At the r2SCAN level, Mo diffusion along the coincidence interface of Rh(111) with O-terminated α-quartz SiO2(0001) (matched at 13:4 surface cells, rotated by 13.9°, SiO2 strained by -1.5% and -1.5%) (remark: this method missed its lab check; an idealized interface) shows an Em of the Mo–vacancy complex on Rh sites, ∥ [-101] of 2.57 eV and an Em of the Mo–vacancy complex on Rh sites, ∥ [1-21] of 2.57 eV.

According to PBEsol, Mo migration along the Σ9 (221)[1-10] symmetrical tilt grain boundary in fcc Rh (remark: the same calculation in r2SCAN missed its lab check) has an Em of the Mo–vacancy complex on Rh sites, ∥ [1-10] of 1.05 eV, an Em of the Mo–vacancy complex on Rh sites, ∥ [11-4] of 1.10 eV, an Em^[1-10] (Mo interstitial/interstitialcy) of 0.97 eV and an Em^[11-4] (Mo interstitial/interstitialcy) of 1.30 eV.